Simulation summary

With HSE06+D3, we obtain for CuC2N3 [Cmcm] (+2% biaxial strain in the (010) plane) an atomic volume of 14.8 Å³ per atom. Calculations on TaTi$_2$N$_3$ [P31m] with vdW-DF2 yield a D(E) averaged from about 0.4 eV below to about 0.4 eV above E$_F$ of 0.769 states/eV per atom. Calculations on Y$_4$AgIn [P4/mmm] with HSE06 (remark: doubtful: it includes the strain energy of another functional's geometry) yield a ΔE$_f$ of -0.30 eV atom⁻¹. Calculations on MgPb$_2$HgTe$_4$ [Pm] with HSE06 yield a calculated E$_g$^dir of 1.130 eV.